Computed values

With HSE06, we obtain for AgGaSi5 [P4/mmm] (on the lattice of AgGaAl5) a theoretical VBM–CBM gap of 0.00 eV.
With BEEF-vdW, we obtain for Ag5Au3V2 [Amm2, no. 38] a total magnetic moment per atom of 0.46 μ_B/atom.
Calculations on Ga3Ge3S2Sb3Se [P31m, no. 157] (-2% strain applied along the [11-20] axis) with MACE-MPA-0+D3(BJ) (machine-learned potential) yield a lowest optical phonon frequency at Γ (imaginary shown as negative) of 30.16 1/cm.
Calculations on Mg2HgZnS4 [P3m1] with r²SCAN yield a V/N of 22.7 Å³ per atom.
With vdW-DF2, we obtain for ordered AgNa0.5Li0.5ZnSe2 [C222, no. 21] an electron effective mass of 0.13 mₑ.
With HSE12s+SOC, we obtain for S2Se3TeZr3 [P3m1, no. 156] a theoretical VBM–CBM gap of 0.00 eV.
With mBEEF, we obtain for CdGa3Rh2 [Fmmm, no. 69] a V/N of 17.8 Å³ per atom.
Calculations on Al2LaSi2 [P-3m1, no. 164] with r²SCAN yield a lowest optical phonon frequency at Γ (imaginary shown as negative) of 135.0 1/cm.
Calculations on ordered NbAs0.25P0.75 [Cm, no. 8] with AM05 (remark: doubtful: it includes the strain energy of another functional's geometry) yield a formation energy of -0.99 eV per atom.
Calculations on CdHgSn2S2 [Pm] with PBEsol yield an excess enthalpy over a mechanical mixture of P21/m HgSnS and P21/m CdSnS of -0.328 meV/atom.
With DD-PBE0, we obtain for ordered PbSe0.5Te0.25S0.25 [Cm, no. 8] a theoretical VBM–CBM gap of 0.77 eV.
Calculations on ordered Ga0.5Al1.5BP3 [P3m1, no. 156] with PBEsol yield a vt (polycrystal) of 4.473 km s⁻¹ and a Debye temperature derived from elastic moduli of 571.9 K.
Calculations on N2Ti3W [Imma, no. 74] with HSE12+SOC yield an electronic DOS in a window of about ±0.4 eV centered on the Fermi energy of 0.398 states/eV per atom.
Calculations on ordered InP0.25Sb0.75 [Amm2, no. 38] with PBEsol yield a Voigt–Reuss–Hill shear modulus of 21.72 GPa, a modulus of elasticity (Hill average) of 56.41 GPa, a Poisson's ratio (Hill) of 0.298, an empirically estimated Vickers hardness of 3.280 GPa, a longitudinal sound velocity vl (polycrystalline) of 3.700 km s⁻¹ and a vt (polycrystal) of 1.984 km s⁻¹.
With r²SCAN, we obtain for Ni2RuW [I-4m2, no. 119] a V/N of 12.6 Å³ per atom.
Calculations on ScSbO3 [R3m] (on the lattice of InSbO3) with HSE06 yield a theoretical Eg (direct) of 4.872 eV.